First-principles data

1. VTiC2 in P4/mmm: PBEsol (remark: without LO-TO splitting) top zone-centre optical mode 694 1/cm
2. TaSb2 in I4/mcm: r2SCAN resistivity ρ at 300 K 40.4 μΩ-cm